According to r²SCAN, trigonal LiCd2Br2Cl3 in P3m1 has an optical dielectric constant of 3.26. At the HSE06 level, triclinic LiNO3·H2O in P1 shows a computed min. direct gap of 5.67 eV.